Computed values

- Sr2AuZn2Sb3 (P63/mmc), at 0.5 GPa: B3LYP (remark: doubtful) calculated band gap 0.18 eV
- In4SnS4 (Pa-3, #205), at the lattice parameters of In4SnSe4: HSEsol calculated band gap 1.70 eV
- Pb3ZnS2Te2 (P3m1, #156): evGW0@PBEsol calculated band gap 1.44 eV
- Na3AlF6 (sodium aluminum fluoride) (I4/mmm, #139): DFT-HSE06 calculated band gap 7.37 eV
- Nb3MoN4 (P-6m2, #187), ε_biax = +1.5% in the (0001) plane, all other strains zero: DFT-PBEsol calculated band gap 0.00 eV
- Ag2CuIn2 (C2/m, #12), ε_biax = +3% in the (010) plane, all other strains zero: DFT (LDA) calculated band gap 0.00 eV
- Y2Ag5Si2 (P4/mmm, #123): DFT-HSE06 calculated band gap 0.00 eV
- Hf3SnSe8 (R-3m): HSE06+D3(BJ) calculated band gap 0.00 eV
- V2O5 (vanadium(V) oxide) (Pbam, #55), +1.5% shear deformation between [010] and [001]: DFT-HSE06 calculated band gap 2.50 eV; vs measured: unstrained V2O5 (Pmmn): band gap = 2.3 eV
- Ti4Mo3 (Cm, #8), ε_biax = +2% in the (010) plane, all other strains zero: HSE12 calculated band gap 0.00 eV
- AlGaN2 (P-3m1, #164): ωB97X calculated band gap 7.88 eV
- Ta5CoRu5Pt (Imm2, #44), +6.75% shear deformation between [010] and [001]: DFT-HSE06 calculated band gap 0.00 eV
- Mg6SnSiNF (F-43m): DFT-HSE06 calculated band gap 0.00 eV
- Zn3PrBi2 (P-3m1, #164), (0001)-plane biaxial strain: +1.2%: SOGGA calculated band gap 0.00 eV
- Nb3Si5C8 (P3m1), at 8 GPa: WC calculated band gap 0.00 eV
- SrO (strontium oxide) (P6_3/mmc, #194), ε_biax = +2% in the (11-20) plane, all other strains zero: SCAN calculated band gap 3.41 eV; vs measured: unstrained SrO (NaCl type, Fm-3m): band gap = 6.0 eV (approximate)
- Ag2Al2S2TeSe (P1, #1), P1 ordered phase, 67% dissimilar pairs: DFT-PBEsol calculated band gap 1.29 eV
- Zn3SiSe2F6 (P-3m1, #164): CAM-B3LYP calculated band gap 6.88 eV
- Sr2ErPt4Al3 (P-4m2): DFT-PBEsol calculated band gap 0.00 eV
- Cu2PbS3 (Cc, #9): DFT-HSE06 calculated band gap 0.00 eV
- KScSeTe (R3m): MN12-SX calculated band gap 1.88 eV
- Cd2Sn2SSeTe2 (R3m, #160), at the lattice parameters of Sn2Pb2SSeTe2: DFT-PBEsol calculated band gap 0.00 eV
- pyrochlore bismuth stannate (Fd-3m, #227), (110)-plane biaxial strain: -2%: r²SCAN+D3(BJ) calculated band gap 3.09 eV; vs measured: unstrained Bi2Sn2O7 (phase not stated): optical gap = 2.75 eV (Tauc plot, hydrothermal powder, UV-vis diffuse reflectance)
- Mg2Au2Ga (P4/mbm, #127): DFT (LDA) calculated band gap 0.00 eV